Calculated properties

r²SCAN predicts that the (20-1) surface of Ir32PtIn15B32 [C2/m] has an E_surf of 1.81 J m⁻². r²SCAN predicts that the (110) surface of HfMoAl [Imma] has an E_surf of 2.32 J m⁻².